Calculated properties

- CoNbHfSi<sub>2</sub> (I-4m2, no. 119): r2SCAN meta-GGA volume 16 Å³ per atom
- CaRuC (P4/nmm): r2SCAN+SOC volume 19 Å³ per atom
- W3ZrS7Te (P3m1), +1.6% biaxial strain in the (0001) plane: rev-vdW-DF2 volume 20 Å³ per atom
- NaBaCoH6 (F-43m): HSE06 hybrid DFT volume 12 Å³ per atom
- NbTi<sub>3</sub>C<sub>3</sub> (Cmcm, no. 63): r2SCAN meta-GGA volume 12 Å³ per atom
- PbCuHf (P6<sub>3</sub>/mmc, no. 194): GGA-PBEsol volume 19 Å³ per atom
- Ir<sub>2</sub>Ti<sub>2</sub>SiGe (P2<sub>1</sub>/m, no. 11), under 8 GPa: HSE06 hybrid DFT volume 14 Å³ per atom
- Pd3Cu2In2 (R-3m): HSE06 hybrid DFT volume 16 Å³ per atom